Calculated properties

An In atom (bonded to 6 O; 3.50 Å from the defect) at interstitial H (charge +1; as a hydroxyl; nearest metals In at 2.6 Å, In at 2.6 Å, In at 2.8 Å, Ga at 2.8 Å and Ga at 3.0 Å) in non-crystalline In-Ga oxide of metal composition In:Ga = 2:1 was studied in LAK on r2SCAN geometries (remark: such values missed their lab check, which had only other elements; a learned potential made the glass; the sign means little, as η is near 1), where its quadrupole coupling C_Q of ¹¹⁵In equals 210 MHz. An In atom (bonded to 6 O; 3.84 Å from the defect) at an O vacancy (charge +2; the missing O was bonded to 2 In and 2 Zn; nearest metals Zn at 2.3 Å, In at 2.4 Å, In at 2.4 Å, Zn at 2.7 Å and In at 3.8 Å) in non-crystalline In-Zn oxide of metal composition In:Zn = 5:1 was studied in LAK on r2SCAN geometries (remark: such values missed their lab check, which had only other elements; a learned potential made the glass), where its quadrupole coupling C_Q of ¹¹⁵In equals 180 MHz.